Formula & Symmetry & Case & Theory & Remark & Result \\
\hline
Hf₃Sc₂Si₃C & P6₃/mcm & - & DFT-r2SCAN & - & G-modulus 104 GPa; modulus of elasticity in tension 247 GPa \\
GaPd₂Li(100) & I4/mmm & - & DFT-r2SCAN & - & γ_surf 1.28 J/m^2 \\
SrLiP & P6₃/mmc & - & DD-RSH-CAM with spin-orbit coupling & - & theoretical DD-RSH-CAM Eg(min. direct) − Eg(fundamental) 0.11 eV \\
Ga₃Zn & Cm & spin-orbit: if heavy & r²SCAN with the coupling to phonons & - & electronic heat capacity coefficient calculated with r2SCAN, after any correction for spin-orbit interaction 4.00 mJ/(mol K²) \\
Pt3SnO8 & R-3m & - & DFT-HSE06 & - & volume per atom 14.0 A^3/atom \\
Mn2Sb2O7 & P31 & (10-10) surface & r²SCAN+U & perhaps lowered by a distortion & γ_surf 1.20 J/m^2 \\
TlTaO3 & R-3 & - & DFT-HSE06 & - & net magnetization 0.00 μB/atom \\
Cr₂NiO₇ & P2₁/c & temperature: 300 & r²SCAN+U & without scattering by spins & lattice thermal conductivity along the most conductive direction at 300 K (BTE, r2SCAN+U) 3.83 W/m-K; average lattice thermal conductivity of the isotopically pure crystal at 300 K (BTE, r2SCAN+U) 3.06 W/m-K; r2SCAN+U phonon thermal conductivity in the a direction at 300 K from Boltzmann transport theory 3.68 W/m-K; κ_lat,b (300 K, BTE, r²SCAN+U) 2.41 W/m-K; lattice thermal conductivity along the c axis at 300 K (BTE, r2SCAN+U) 3.26 W/m-K \\
Pd₂S & P4/mmm & - & DFT-r2SCAN & - & formation enthalpy -0.11 eV atom⁻¹ \\
RuBiO₄ & P2₁/c & - & r²SCAN+U & - & formation enthalpy -1.13 eV atom⁻¹ \\
SnAlNb₅Hf & Pmm2 & - & DFT-r2SCAN & - & formation enthalpy -0.20 eV atom⁻¹ \\
SnGa₃NaP₄ & P3m1 & - & DFT-HSE06 & - & theoretical energy band gap 1.38 eV \\
BeCu₂SiS₄ & Pmn2₁ & - & DFT-r2SCAN & - & net magnetization 0.00 μB/atom \\
Ba₃AsN & P6₃/mmc & temperature: 600, bands: hse06, doping: 19 & r²SCAN's bands fitted to HSE06's (with spin-orbit coupling) & - & band gap Eg used in the calculation (HSE06 including spin–orbit interaction, overlap counted as negative) 1.40 eV \\
MgBeS2 & P41212 & - & DD-r²SCANH & - & DD-r2SCANH minimum direct gap minus fundamental gap 0.09 eV \\
Ni₉Mg₂Ge₈ & P3̄1m & - & DFT-r2SCAN & - & ρ(300 K) 24.3 μΩ cm \\